Formula & Space group & System & Functional & Remark & Result \\
\hline
amorphous SiO2 with 4.1 Si-CH3 per nm² & - & surface O atom (bonded to 2 Si, and to Al of the adsorbate; 1.5 Å below the adsorbate-free surface's top heavy atom) beside intact adsorbed AlEt3, coverage 0.69 per nm² & r²SCAN on r²SCAN+rVV10 geometries & one small patch, and a learned potential made the glass; at best metastable, as a reacted form is lower & Q_Bader of O (ground state) -1.66 e; Bader atomic charge q(O) in the core-hole final state, hole charge counted -0.95 e \\
dissociation of adsorbed N2H4 into 2 adsorbed NH2 on Mo(110) & - & - & optB88-vdW//rev-vdW-DF2 & the same calculation in rev-vdW-DF2 missed its lab check & Ea from the adsorbed reactant 0.24 eV; transition-state energy referenced to the vapor-phase reactant -1.47 eV \\
the reaction Ru(EtCp)2(g) + 5/2 CH3OH(g) → Ru(s) + 7 C2H4(g) + 5/2 CO(g) & - & - & ωB97M(2) with measured sublimation enthalpies & the same calculation in ωB97M-V missed its lab check & change in enthalpy on reaction, ΔH, at 298 K 5.72 eV \\
interstitial H in amorphous Ga-Zn oxide (Ga:Zn = 1:2) & - & mean over sites & HSE06 hybrid DFT & a learned potential made the glass; probably too shallow; leaves out levels buried in the valence band, so may be too shallow & ε_occ(H) − E_CBM, q = -1 -2.33 eV \\
alpha-Al2O3 & R-3c, rhombohedral & Nb_Al, minimum-energy configuration at every charge state & DD-r²SCAN & not checked against measurements & ΔV_rel (q = +1, EF = EV) 9.3 Å^3; relaxation volume for q = +1, EF at the CBM 17.3 Å^3 \\
periclase (MgO) & - & P_Mg, best-case growth conditions for incorporation, μ_P = 0 eV and μ_Mg = -2.1 eV with the elemental standard states as zero & r²SCAN with HSE06 band edges & not checked against measurements & defect formation energy at the valence band maximum (q = +2) -2.10 eV; defect formation energy at the valence band maximum (q = +1) 0.68 eV \\
amorphous multicomponent oxide with In, Ga and Zn cations in a mole ratio of 1:1:2 & - & O atom (bonded to 1 In, 1 Ga and 1 Zn; 3.79 Å from the defect) at interstitial H (charge -1; as a hydroxyl; nearest metals Zn at 2.5 Å, In at 2.6 Å, Zn at 2.6 Å, Zn at 2.9 Å and Zn at 3.0 Å) & LAK on r²SCAN geometries & such values missed their lab check; a learned potential made the glass; it may ionize in a larger cell; metals trap two of the electrons, and in HSE06 such forms are almost never as stable as charge +1; includes a lasting rearrangement of the glass; the sign means little, as η is near 1 & ¹⁷O quadrupole coupling constant (C_Q) 2.53 MHz \\
Si(110) covered with hydrogen except at the reacting site & - & band of the Si-H stretch of SiH3 bonded to Si (3 modes per cell) at the reacting site after the step SiH4(g) → SiH3* + H* (at two bonded surface atoms (bare Si and bare Si)), slab model with a cell area of 1.3 nm² & r²SCAN+rVV10 & the product may have lower forms & avg. bond length (stretching bonds) 1.485 Å; longitudinal interatomic force constant (Cartesian IFC) of the bond 16.6 eV/Å² \\
[Ni(C2H3O2)(OH)(H2O)4] dissolved in water & - & octahedral, triplet, ligand bound by 1 carboxyl O; ligand, in any protonation state: acetate & B3LYP-D4/C-PCM with no outer waters & - & bond length r(Ni–O) to the ligand's carboxyl group 2.074 Å; bond length R(Ni–OH) 1.978 Å; shortest Ni–OH2 bond length 2.136 Å; longest Ni–O(aqua) distance 2.157 Å \\
4H-SiC & - & V_Si-F_C complex, 4H polytype, charge -2, spin 1/2, on the hexagonal site of Si and the quasi-cubic site of C, about C1 symmetry, nucleus: Si with 4 C at 1.84 to 1.89 Å, 1.84 Å from the atom with the most spin & DD-PBE0 on HSE06 geometries & the isotropic part lacks core polarization & isotropic hyperfine constant a(²⁹Si) 28.3 MHz; axial component b of the ²⁹Si hyperfine tensor (A∥ = a + 2b) 0.68 MHz \\
TiB2 & P6/mmm, hexagonal & Si_i & r2SCAN meta-GGA & not checked against measurements; may not be converged with the cell's size; it pushes an atom of B off its site & Si defect formation energy (reference: elemental bulk Si) 8.54 eV \\
Ruddlesden-Popper phase Ba3Zr2O7 & - & stress-free, space group Cmcm, the ideal Ruddlesden-Popper cell's axes a ≤ b, single domain at 0 K and fixed strain & DFT (PBEsol) & functionals give different space groups & smallest principal value of the zero-frequency dielectric tensor 25.9; intermediate principal component of the diagonalized static dielectric tensor 47.9; max. principal static k-value 56.3 \\